Computed values

According to PET-OMat-S (machine-learned potential), monoclinic ordered Zn0.5Cd0.5Sb2 in No. 7 has a formation enthalpy of 0.00 eV atom⁻¹.